First-principles data

Compound & Symmetry & System & Functional & Result \\
\hline
monoclinic copper germanium sulfide & Cc & [001]–[010] shear strain: +3.38% & HSE06 hybrid DFT & mean nearest-neighbour distance 2.244 Å; minimum first-shell coordination distance d$_{min}$ of Ge 2.183 Å; distance from Ge to its farthest first-shell neighbor 2.331 Å \\
Rb$_3$TcO$_4$ & I$\bar{4}$2m & uniaxial strain ∥ [100]: +2%, transverse dimensions constant & HSE06 hybrid DFT & mean nearest-neighbour distance 2.189 Å; minimum first-shell coordination distance d$_{min}$ of Rb 2.789 Å; distance from Rb to its farthest first-shell neighbor 2.950 Å \\